{"formula": "trigonal Sr₂Li₂K₅Te₃", "sg": "P3̄m1, #164", "xc": "r2SCAN+rVV10", "ΔH_f [eV/atom]": -0.9}
{"formula": "tetragonal CuLaSbO", "sg": "P4/nmm, #129", "xc": "r2SCAN+rVV10", "mass per unit volume [g/cm³]": 6.99, "energy above the convex hull of competing phases [meV per atom]": 17, "E_coh [eV/atom]": 5.36, "electronic density of states at the Fermi level N(E_F) [per eV per atom]": 0.35}
{"formula": "orthorhombic Cs₅SiBiAs₂", "sg": "Pnma, #62", "xc": "DFT-r2SCAN", "mass per unit volume [g/cm³]": 4.43, "energy above the convex hull of competing phases [meV per atom]": 15, "E_coh [eV/atom]": 2.33}
{"formula": "rhombohedral NiCoZr₂GeSb", "sg": "R3m, #160", "case": "gap: G0W0, wavelength: 365, period: 100, width: 30, height: 150", "xc": "r2SCAN with the gap of G0W0 from r2SCAN, with independent particles", "film refractive index at 365 nm": 3.93, "extinction coefficient κ of the film at a wavelength of 365 nm": 3.02}
{"formula": "trigonal Mg₄B₂O₃", "sg": "P3̄m1, #164", "xc": "DFT-r2SCAN", "K_0 [GPa]": 159}
{"formula": "rhombohedral BiPo₅Te₄", "sg": "R3̄m, #166", "xc": "r2SCAN+rVV10", "calculated E_g [eV]": 0.0}
{"formula": "Co6NiCuB4", "sg": "Pm", "case": "(111) surface", "xc": "DFT-r2SCAN", "surface energy per unit area [J/m²]": 2.6}
{"formula": "Ga2Si2O7", "sg": "P21/c", "xc": "DFT-HSE06", "mean atomic volume [Å³/atom]": 11}
{"formula": "orthorhombic GaInCuPSe₂", "sg": "Imm2, #44", "xc": "r2SCAN+rVV10", "magnetization M [μ_B/atom]": 0.0}
{"formula": "monoclinic bismuth pyrotitanate", "sg": "Cc, #9", "xc": "r2SCANh", "calculated E_g [eV]": 3.7, "experimental value": "Bi2Ti2O7 (Fd-3m): band gap = 2.9 eV (powder)"}
{"formula": "(11̄1)-oriented triclinic IrRh₃S₆ surface", "sg": "P1̄, #2", "xc": "r2SCAN+rVV10", "surface energy per unit area [J/m²]": 1.5}
{"formula": "Mg13ZnSe14", "sg": "P3m1", "xc": "DFT-HSE06", "calculated minimum direct band gap [eV]": 1.62}